DFT results

According to HSE06 hybrid DFT, O-deficient site (V_O) with added F close to the a-SiO2/a-InGaZnO4 interface (3.3 Å into the amorphous InGaZnO4 from interface 1) (remark: one site in one model; includes a wider rearrangement of the stack; a lower structure may be missing; not checked against measurements) has an Eb (positive if bound) vs. interstitial F 5.1 Å into amorphous InGaZnO4, EF at the valence band maximum of amorphous InGaZnO4 of 1.45 eV and a F dissociation energy to interstitial F 5.1 Å into a-InGaZnO4, EF at mid-gap of a-InGaZnO4 of 1.45 eV.